crystal & symmetry & system & functional & calculated minimum direct band gap [eV] \\
\hline
Li2Te & - & (111) film, about 11 Å thick, with In for the outermost Li & HSE03 & 2.311 \\
W3S4Se2 & Cm, #8 & two-dimensional structure, 2 layers & HSE06@PBE & 2.044 \\